DFT results

r2SCAN+rVV10 predicts that AlB<sub>2</sub> in P6/mmm, #191 has a magnetic moment of 0.00 μB/atom.

HSE06 hybrid DFT gives Hg<sub>3</sub>BeSe<sub>4</sub> in I-42m, #121 a magnetic moment of 0.00 μB/atom.

r2SCAN0 predicts that Ca23Zr4VO32 in Cmmm (remark: the magnetic order is undecided) has a magnetic moment of 0.05 μB/atom.

GGA-PBEsol predicts that Hf<sub>3</sub>SiN<sub>2</sub> in P6<sub>3</sub>/mmc, #194 has a magnetic moment of 0.00 μB/atom.

r2SCAN meta-GGA predicts that MgPdAl<sub>6</sub> in P4/mmm, #123 has a magnetic moment of 0.00 μB/atom.

r2SCAN+rVV10 gives Ti2Ge in I4/mcm a magnetic moment of 0.00 μB/atom.

r2SCAN+D4 predicts that GeSiTe3 in P-31m has a magnetic moment of 0.00 μB/atom.

GGA-PBEsol gives ZrMoN in P4/nmm, #129 a magnetic moment of 0.00 μB/atom.

r2SCAN meta-GGA predicts that Ni<sub>2</sub>Ir in Immm, #71 has a magnetic moment of 0.81 μB/atom.

r2SCAN meta-GGA gives TaNb<sub>2</sub>B<sub>4</sub> in Immm, #71 a magnetic moment of 0.00 μB/atom.

r2SCAN+rVV10 gives NaCl-type YAs a magnetic moment of 0.00 μB/atom.

GGA-PBEsol predicts that TmCoGe in Pnma, #62 (remark: 4f moments left out) has a magnetic moment of 0.00 μB/atom.

r2SCAN meta-GGA predicts that Y5CuS4 in C2/m has a magnetic moment of 0.00 μB/atom.

HSE06+D3 predicts that CaBi<sub>2</sub>S<sub>4</sub> in R-3m, #166 has a magnetic moment of 0.00 μB/atom.

r2SCAN meta-GGA gives Gd2VO4(AsO4) in I-4m2 (remark: the magnetic order is undecided) a magnetic moment of 0.00 μB/atom.

r2SCAN meta-GGA gives perovskite-type SmRh<sub>3</sub>B (remark: 4f moments left out; the magnetic order is undecided) a magnetic moment of 0.12 μB/atom.

r2SCAN meta-GGA predicts that Y<sub>4</sub>Ni<sub>2</sub>C<sub>5</sub> in Pmm2, #25 has a magnetic moment of 0.00 μB/atom.

r2SCAN meta-GGA predicts that Ni<sub>4</sub>Ta<sub>2</sub>O<sub>9</sub> in P-3c1, #165 has a magnetic moment of 0.00 μB/atom.

r2SCAN+rVV10 predicts that Sr<sub>2</sub>F<sub>5</sub> in R-3m, #166 has a magnetic moment of 0.00 μB/atom.

r2SCAN meta-GGA predicts that TaZnAl in Amm2 has a magnetic moment of 0.00 μB/atom.

r2SCAN meta-GGA gives La<sub>12</sub>Ni<sub>6</sub>Ga in Im-3, #204 a magnetic moment of 0.00 μB/atom.

r2SCAN meta-GGA gives Ag2HgSiSe4 in I-42m a magnetic moment of 0.00 μB/atom.

r2SCAN meta-GGA predicts that Zr<sub>3</sub>Pt<sub>4</sub> in R-3, #148 has a magnetic moment of 0.00 μB/atom.

HSEsol gives Al<sub>31</sub>BSb<sub>16</sub>P<sub>16</sub> in C2, #5 a magnetic moment of 0.00 μB/atom.